DFT results

compound	space group	method	crystallographic density Dx [g/cm3]	energy above the convex hull of competing phases [meV per atom]	E_coh per atom [eV/atom]	electronic DOS g(EF) [per eV per atom]
Be12SiB6	Pmm2	r2SCAN	2.21	85	4.57	0.11